Simulation summary

Ni2Ta3Si in Fd-3m, #227 was studied in r2SCAN, where its volume equals 14 Å³ per atom. Within r2SCAN, a (001)-oriented surface of ThPdOTe in P4/nmm, #129 is found to have a work function of 4.3 eV. Within r2SCAN, Ir2GeSb in P2_1/m, #11 is found to have a shear modulus of 75 GPa and a Young's modulus of 198 GPa. CaSO3 in P-3, #147 was studied in r2SCAN, where its energy of formation equals -2.3 eV per atom. Experimentally, CaSO3 (phase not stated) has a formation enthalpy of -1159.4 kJ/mol (298 K). Mn4AgSe8 in F-43m, #216 was studied in r2SCAN, where its net moment equals 1.0 μB per atom. Within r2SCAN, PtW3C2 in P-6m2, #187 is found to have a density of 17.57 g/cm³, a cohesive energy of 7.61 eV/atom and a states at Fermi level of 0.271 per eV per atom. Within r²SCAN+rVV10, PtPdSe2 in P4_2/m, #84 is found to have a bulk modulus of 124 GPa. La4MgAl2O10 in I4/mmm (no spin) was studied in r2SCAN, where its energy of formation equals -3.5 eV per atom.